- low-density a-InGaZnO4 model with ρ = 5.24 g·cm⁻³, Zn atom (bonded to 4 O; 3.61 Å from the defect) at an O vacancy holding two H (charge +2; as one H on metal and a hydroxyl; the missing O was bonded to 2 Ga and 1 Zn; nearest metals Ga at 1.8 Å, Zn at 2.0 Å, Ga at 2.7 Å, Zn at 3.1 Å and Zn at 3.6 Å): HSE06 on r²SCAN geometries (remark: such values missed their lab check; a learned potential made the glass) quadrupole coupling C_Q of ⁶⁷Zn 16.8 MHz